Simulation summary

Calculations on a neutral O vacancy (4-fold site) in RuAgO3 (Pmmm) (30-atom cell) with LDA yield a mean density of states in a window of roughly ±0.4 eV centred on E$_{F}$ of 0.555 states/eV per atom.